DFT results

Q: What does HSE06+D3(BJ) give for HfZrTiS6 (space group #156)?
A: The formation energy from the elements is -1.76 eV per atom.